Simulation summary

Calculations on Zn2SSe (P3m1) with PET-OMAD-S (machine-learned potential) yield a V/N of 21 Å³ per atom. With rev-vdW-DF2, we obtain for SnWS$_{3}$Se (P3m1, no. 156) a crystal density of 6.286 g/cm3, an average nearest-neighbor distance of 2.524 Å, an a-axis length of 3.507 Å, a unit-cell parameter c of 11.85 Å and a ⟨d⟩ from the W site to its 6 NNs of 2.523 Å.